Calculated properties

r2SCAN run on ScHfRhCo (110) (space group F-43m, cubic), 11.2 Å thick layer finished: average distance from each atom to its closest neighbor = 2.693 Å, film thickness t from the outermost nuclear positions = 9.304 Å, smallest interatomic separation = 2.596 Å